{"compound": "WMoP2I2", "space_group": "P-6m2", "method": "rev-vdW-DF2", "a-axis length [angstrom]": 3.375, "c [angstrom]": 12.36, "volumetric mass density [g/cm^3]": 8.110, "mean nearest-neighbour distance [angstrom]": 2.626}
{"compound": "calcium zirconium oxide CaZrO₃", "space_group": "Cm", "system": "biaxially strained by -2.4% in the (010) plane, cell otherwise fixed", "method": "PBE", "m_e* [mₑ]": 1.18}
{"compound": "potassium palladium chloride K₂PdCl₆", "space_group": "Fm3̄m", "method": "PBE", "m_e* [mₑ]": 0.73}
{"compound": "ZrNBr", "system": "nanosheet, -1% in-plane biaxial strain", "method": "HSE06", "calculated lowest direct band-gap energy E_dir [eV]": 3.235}